First-principles data

According to BEEF-vdW, InCu(10-10) surface (P6/mmm, #191) (slab thickness = 10.7 Å) (remark: doubtful: it includes the strain energy of another functional's geometry) has a specific surface energy of 0.74 J/m2.

At the r2SCAN meta-GGA level, an In substitutional on Zn (InZn) (next to 4 Al, 4 Ta and 4 Zn) in Al₃Zn₃Ta₂ (Pmmm, #47) (substituted fraction x = 1/12) shows a lattice parameter a of 3.936 Å, a lattice parameter b of 3.991 Å, a lattice parameter c of 7.804 Å, an average distance from the dopant site to its 12 nearest neighbors of 2.853 Å and a lattice volume change on a per-atom basis of 1.687 %.